Calculated properties

## S3 Se5 Sn4 in Cm, monoclinic
HSE06 results
energy of mixing from SnS2 and SnSe2 in the Fd-3m structure: 5.006 meV/atom